Formula  Space group  experiment  Method  Remark  Magnetic moment [μB/atom]
Sr2GaNbO6  I4/m  -  r²SCAN+U  -  0.0
TbPd2Cu3  P6/mmm  -  r2SCAN meta-GGA  4f moments left out  0.0
Heusler Ni2MnSn  Fm-3m  saturation moment per atom 1.05 μB (L2_1 Heusler)  r2SCAN meta-GGA  -  1.1
PbTaSe2  P-6m2  -  r²SCAN+rVV10  -  0.0
LaSbTe  P4/nmm  -  r²SCAN+rVV10  -  0.0
Y2Ir2In  Immm  -  r2SCAN meta-GGA  -  0.0
LaRh5Si2  Immm  -  r2SCAN meta-GGA  -  0.0
Sc3Co2In4  P-6  -  DFT (PBEsol)  the magnetic order is undecided  0.0
Na8Sn3  R-3m  -  r2SCAN meta-GGA  -  0.0
Ti3IrO  Cmcm  -  vdW-DF-cx  -  0.0
PtTe2  P-3m1  -  vdW-DF-cx  -  0.0
LaGeBi  Cmcm  -  vdW-DF-cx  -  0.0
Mg4Se3S  R3m  -  r²SCAN+rVV10  -  0.0
KAsO3  P212121  -  HSE06+D3  -  0.0
LaPdSb  P63/mmc  -  r²SCAN+rVV10  -  0.0
Sc3TlO  Pm-3m  -  r²SCAN+rVV10  -  0.0
K3Ag3As2  R-3m  -  r²SCAN+rVV10  -  0.0
MgSnAsP  I212121  -  r²SCAN+rVV10  -  0.0
TiCu  P4/nmm  -  DFT (PBEsol)  -  0.0
Li3La5Ti6Nb2O26  P2  -  r²SCANh  -  0.0
YRhO3  Pnma  -  r2SCAN meta-GGA  -  0.0
hR24-WB3  -  -  r2SCAN meta-GGA  -  0.0
La2RhBr2  P-3m1  -  r²SCAN+D4  -  0.0
α-TeO2  P41212  -  HSE06 hybrid DFT  -  0.0